Y2GeS4 (Fd-3m) | r2SCAN+rVV10 | volume 25.3 Å³ per atom
BiFeCl4 (Pban) | r²SCAN | volume 31.6 Å³ per atom